First-principles data

Task: estimate the DFT-PBEsol result for a (001) slab of Ni4Au2Si7 (about 8 Å thick).
Answer: density of states within about 0.2 eV of the Fermi level 0.467 states/eV per atom

Task: estimate the DFT-HSE06 result for the (100) surface plane of CaScSe2 (space group P4/nmm, #129) (6.0 Å film).
Answer: density of states within about 0.2 eV of the Fermi level 0.385 states/eV per atom

Task: estimate the v2-sregTM result for AlB2-type TaB2.
Answer: density of states within about 0.2 eV of the Fermi level 0.340 states/eV per atom and mean Fermi velocity 8.671 10⁵ m/s

Task: estimate the vdW-DF3-opt1 result for the (111) surface of SrTl3 (space group Pm-3m) (11.3 Å film) (remark: doubtful: the cells may differ in a second way, such as a distortion that only some of them made, so their differences needn't come from the stated change).
Answer: density of states within about 0.2 eV of the Fermi level 0.836 states/eV per atom

Q: What does DFT-HSE06 give for YAuSi (space group P-6m2)?
A: The density of states within about 0.2 eV of the Fermi level is 0.414 states/eV per atom and the mean Fermi velocity is 6.154 10⁵ m/s.

Task: estimate the DFT-HSE06 result for the (10-10) surface plane of PtNi5 (space group P-3m1, #164) (4.4 Å film).
Answer: density of states within about 0.2 eV of the Fermi level 0.311 states/eV per atom, spin polarisation near the Fermi level -7.27 % and largest spin moment on one atom 1.226 μB

Task: estimate the BLYP result for a (10-10) slab of Mn2Ge (about 14 Å thick).
Answer: density of states within about 0.2 eV of the Fermi level 1.003 states/eV per atom, spin polarisation near the Fermi level -17.87 % and largest spin moment on one atom 3.500 μB

Q: What does DFT-HSE06 give for the (001) surface plane of Ti5In6 (space group Immm, #71) (13.2 Å film)?
A: The density of states within about 0.2 eV of the Fermi level is 0.552 states/eV per atom.

Q: What does HSEsol give for the (100) surface of Hf2CoGe2 (space group P4/mbm) (6.2 Å film)?
A: The density of states within about 0.2 eV of the Fermi level is 0.794 states/eV per atom.

Task: estimate the HSE12s result for the (101) surface of Sr2Ag (space group I4/mcm) (15.8 Å film) (remark: doubtful).
Answer: density of states within about 0.2 eV of the Fermi level 0.703 states/eV per atom

Task: estimate the DFT-HSE06 result for the (100) surface of PtPd6Au2 (space group C2/m) (4.2 Å film).
Answer: density of states within about 0.2 eV of the Fermi level 1.047 states/eV per atom

Q: What does DFT-PBEsol give for the (101) surface plane of Ti5GaSb2 (space group I4/mcm, #140) (9.2 Å film)?
A: The density of states within about 0.2 eV of the Fermi level is 1.196 states/eV per atom.